DFT results

HSE12 gives the V_O (q = 0) defect (site 2 of 3) in Hf3SnO8 (C2/m, no. 12) (simulation box of 36 atoms) a calculated widest gap near the Fermi level of 3.576 eV and a calculated gap between filled and empty levels of 3.576 eV.

HSE gives Mg2Sn2GeO8 (C2, no. 5) a volume of 11.7 Å³ per atom.